{"formula": "AgLaOTe", "sg": "#156", "xc": "MACE-MPA-0 (machine-learned potential)", "elastic modulus C11 [GPa]": 66.98, "elastic modulus C12 [GPa]": 65.35, "elastic modulus C13 [GPa]": 30.14, "elastic modulus C33 [GPa]": 91.16, "elastic modulus C44 [GPa]": -28.72}
{"formula": "ordered Hf0.5Zr0.25Ti0.25Se2", "sg": "#121", "xc": "SevenNet-0 (machine-learned potential)", "elastic modulus C11 [GPa]": 135.8, "elastic modulus C12 [GPa]": 73.73, "elastic modulus C13 [GPa]": 66.40, "elastic modulus C33 [GPa]": 126.5, "elastic modulus C44 [GPa]": 3.52}
{"formula": "Ni2LaMgS6", "sg": "#225", "xc": "PET-OMat-S (machine-learned potential)", "elastic modulus C11 [GPa]": 121.2, "elastic modulus C12 [GPa]": 70.15, "elastic modulus C44 [GPa]": -3.47}
{"formula": "PbGeO4", "sg": "#109", "xc": "MACE-MPA-0 (machine-learned potential)", "elastic modulus C11 [GPa]": 261.9, "elastic modulus C12 [GPa]": -4.08, "elastic modulus C13 [GPa]": 117.4, "elastic modulus C33 [GPa]": 372.0, "elastic modulus C44 [GPa]": -206.5}
{"formula": "KLiNb2O6", "sg": "R3", "xc": "SevenNet-0 (machine-learned potential)", "remark": "doubtful: the cell is unstable against strain in DFT", "elastic modulus C11 [GPa]": 93.65, "elastic modulus C12 [GPa]": 53.77, "elastic modulus C13 [GPa]": 25.19, "elastic modulus C33 [GPa]": 156.6, "elastic modulus C44 [GPa]": -97.30}
{"formula": "ordered Rb0.5Na0.5O4I", "sg": "#166", "xc": "SevenNet-l3i5+D3(BJ) (machine-learned potential)", "elastic modulus C11 [GPa]": 30.74, "elastic modulus C12 [GPa]": 8.22, "elastic modulus C13 [GPa]": 6.77, "elastic modulus C33 [GPa]": 52.45, "elastic modulus C44 [GPa]": 0.68}
{"formula": "ZnSnO2", "sg": "#156", "xc": "revPBE", "remark": "doubtful: the cell is unstable against strain in DFT", "elastic modulus C11 [GPa]": 103.5, "elastic modulus C12 [GPa]": 50.02, "elastic modulus C13 [GPa]": 23.22, "elastic modulus C33 [GPa]": 56.01, "elastic modulus C44 [GPa]": -18.04}
{"formula": "ZnTlMg2", "sg": "#216", "xc": "PET-MAD-S 1.6 (machine-learned potential)", "elastic modulus C11 [GPa]": 21.88, "elastic modulus C12 [GPa]": 48.88, "elastic modulus C44 [GPa]": 0.29}
{"formula": "Mo2Hf2C3", "sg": "#160", "xc": "PET-MAD-S 1.6 (machine-learned potential)", "elastic modulus C11 [GPa]": 378.3, "elastic modulus C12 [GPa]": 150.9, "elastic modulus C13 [GPa]": 141.8, "elastic modulus C33 [GPa]": 406.1, "elastic modulus C44 [GPa]": -25.52}
{"formula": "Ag2Se", "sg": "#224", "xc": "DFT-PBEsol", "elastic modulus C11 [GPa]": 44.38, "elastic modulus C12 [GPa]": 44.49, "elastic modulus C44 [GPa]": -1.73}
{"formula": "MnFePtNi", "sg": "P4mm", "xc": "MACE-MPA-0 (machine-learned potential)", "elastic modulus C11 [GPa]": 152.2, "elastic modulus C12 [GPa]": 211.2, "elastic modulus C13 [GPa]": 157.9, "elastic modulus C33 [GPa]": 190.1, "elastic modulus C44 [GPa]": 95.93}
{"formula": "FeAgP", "sg": "#189", "xc": "PET-OMat-S (machine-learned potential)", "elastic modulus C11 [GPa]": -1278, "elastic modulus C12 [GPa]": 1528, "elastic modulus C13 [GPa]": 84.17, "elastic modulus C33 [GPa]": 87.67, "elastic modulus C44 [GPa]": 15.18}